Calculated properties

At the r²SCAN+rVV10 level, MgBeTe2 in Pca21 shows a volume of 27.4 Å³ per atom.
According to r²SCAN+U, rhombohedral bismuth iron oxide in R3c has a calculated band gap of 2.58 eV.
According to r²SCAN0, Sr16Hf15TeO48 in P1 has a calculated band gap of 4.85 eV.
At the r²SCAN+rVV10 level, Mg4GeBiI in P-3m1 shows a bulk modulus of 31 GPa.
At the r2SCAN level, AcMgAgAs2 in P3m1 shows a volume of 25.3 Å³ per atom.
According to HSE06, CuGaGeSiP4 in I-4 has a calculated band gap of 1.49 eV.
According to r²SCAN+U+rVV10, Ca2CuO2I2 in P4/mnc has a magnetic moment of 0.00 μB per atom.
At the r2SCAN level, the (101) Ti2BeAl surface in P4/mmm shows a surface energy of 2.09 J/m².
At the r2SCAN level, Hf3C2N in P-3m1 shows a bulk modulus of 256 GPa.
According to r2SCAN, Zr30BeIn4CBi18 in P31m has a formation energy of -0.48 eV per atom.
According to HSE06 with spin-orbit coupling where it matters, at 300 K, hexaindium heptasulfide in P2_1/m has a density-of-states mass of the holes in HSE06 of 0.52 mₑ.
According to r²SCAN+rVV10, CsNa3In4Te8 in Cc has a density of 4.63 g/cm³, an energy above competing phases of 38 meV/atom and a cohesive energy of 2.91 eV/atom.